Calculated properties

We ran DFT (PBEsol) on antisite disorder in Zr4Al3 (P6/mmm) (long-range order parameter 0.75, where 1 is ordered and 0 random) and found that its ρ_calc is 5.43 g/cm^3 and its ΔV/V0 vs. the defect-free crystal with equal site count (uncertainty ≥ 0.5 percentage points) is 1.1 %.
When monoclinic P21/c ZrO₂ with 12.5% cation-site Sc doping and 3.12% of O sites vacant for charge compensation (in-plane lattice fixed to the polar phase's (111) plane at +2% biaxial strain, most stable orientation of this phase, one Zr₂₈Sc₄O₆₂ special quasirandom structure) is calculated with r2SCAN+rVV10, the mass density ρ is 5.688 g/cm^3 and the effective IR-active phonon frequency is 338 cm⁻¹.